When BaMgF4 (barium magnesium fluoride) in R-3m is calculated with DFT-PBEsol, the density is 4.468 g/cm³, the mean distance to the nearest neighbour is 2.222 Å, the lattice constant a is 4.078 Å, the lattice constant c is 18.40 Å and the mean distance from the Mg site to its 8 nearest neighbours is 2.296 Å. In experiments on BaMgF4 (orthorhombic, Cmc21), the density is 4.539 g/cm³ (293 K, X-ray density).

We ran PET-OMAD-S (machine-learned potential) on Al4AsSb3 in I-42m (remark: without LO-TO splitting) and found that its highest zone-center phonon is 343 cm-1.

We ran revPBE on Ni7Au in Fm-3m (remark: doubtful) and found that its magnetic moment is 0.51 μB/atom.

We ran DFT-PBEsol on MoFeGa in I4mm (remark: doubtful) and found that its volume is 13.0 Å³/atom.

We ran PET-OMat-S (machine-learned potential) on MgZnO2 in P3m1 (-1% equibiaxial strain in (0001)) and found that its energy relative to the unstrained cell is 1.586 meV/atom and its mean in-plane stress, positive in tension is -2.055 GPa.

When 2H-WTe2 in P63/mmc is calculated with PBE0, the theoretical smallest direct gap is 2.202 eV.

When Nb3CN in R3m is calculated with DFT-PBEsol, the volume is 12.5 Å³/atom.

When InGaAsSb in P3m1 (-0.8% biaxial strain in the (10-10) plane) is calculated with DFT (LDA), the volume is 27.3 Å³/atom.